Simulation summary

Task: estimate the r2SCAN+SOC result for electrons in tantalum sulfide (Ta₃S₅) (P1) (remark: The undoped crystal's own electrons and holes change the coefficient by 10 μV/K or more up to 10²⁰ per cm³ at 300 K, up to 10²¹ at 600 K and up to 10²¹ at 900 K, and the second set's often at heavier doping and lower temperature too. Those values, of which some even have their sign reversed, hang on the overlap, and on giving electrons and holes the same relaxation time. r2SCAN can close a real gap. HSE06 gives these bands no gap).
Answer: thermopower at 900 K for a doping level of 1e+18 cm⁻³ 47 uV/K, thermopower at 900 K for a doping level of 1e+19 cm⁻³ 45 uV/K, thermopower at 900 K for a doping level of 1e+20 cm⁻³ 28 uV/K and thermopower at 900 K for a doping level of 1e+21 cm⁻³ -50 uV/K